MgIn3AsSe4 (R3m) was studied in r2SCAN+rVV10, where its E_f equals -0.8 eV/atom. Within vdW-DF-cx, Mg8GeSb (P4mm) is found to have an E_f of -0.1 eV/atom. Within r2SCAN+rVV10, tantalum oxide dichloride (C2/m) is found to have an E_f of -2.2 eV/atom. As measured, TaOCl2 (phase not stated) has a formation enthalpy of -188 kcal/mol. Ta2ReB2 (P4/mbm) was studied in r²SCAN, where its E_f equals -0.8 eV/atom. ScNbN (P4/mmm) was studied in PBEsol, where its E_f equals -1.3 eV/atom. Within r2SCAN+rVV10, NaAlTe2 (Ibam) is found to have an E_f of -0.8 eV/atom. ScTiN2 (R-3m) was studied in PBEsol, where its E_f equals -2.0 eV/atom. YNb3O6 (P6_322) was studied in r²SCAN, where its E_f equals -3.0 eV/atom. Gd2S3-type Y2O3 (Pnma) was studied in r²SCAN, where its E_f equals -3.8 eV/atom. In experiments on Y2O3 (cubic, Ia-3), the formation enthalpy is -455.4 kcal/mol (298 K). Within HSE06, InTaOF4 (P4/mmm) is found to have an E_f of -2.9 eV/atom. LiCu2TaTe4 (P-42m) was studied in HSE06, where its E_f equals -0.5 eV/atom. CaYHf2N4 (Imma) was studied in r²SCAN, where its E_f equals -1.9 eV/atom. InPS (Pnma) was studied in r2SCAN+rVV10, where its E_f equals -0.4 eV/atom. Within r²SCAN, Cs2SmReN4 (P2_1/m) is found to have an E_f of -0.9 eV/atom. TlPb2Mg2V3O12 (I4_1/acd) was studied in r2SCAN+U, where its E_f equals -2.3 eV/atom. Within r2SCANh, BaTi2O3F4 (C2/m) is found to have an E_f of -3.7 eV/atom.